DFT-HSE06 gives IrPt2 (C2/m) a density of states within about 0.4 eV of the Fermi level of 1.035 states/eV per atom.